DFT results

NaNiSO4F [C2/c]
functional: DFT-r2SCAN
specific energy as a cathode for Na: 673 Wh/kg

VNiNa2F7 [Imma]
functional: DFT-r2SCAN
specific energy as a cathode for Na: 755 Wh/kg